Calculated properties

Q: What does r2SCAN meta-GGA give for As4Ga2In3P in Imm2?
A: The volume is 26 Å³ per atom.

Task: estimate the r2SCAN meta-GGA result for As2SSc3 in Immm.
Answer: volume 20 Å³ per atom

Q: What does r2SCAN meta-GGA give for ordered Si0.5Sn0.5 in Pmma ((001) plane strained biaxially by +3.6%)?
A: The volume is 28 Å³ per atom.

Q: What does DFT-LDA give for Li3S4Sb in I-42m?
A: The volume is 21 Å³ per atom.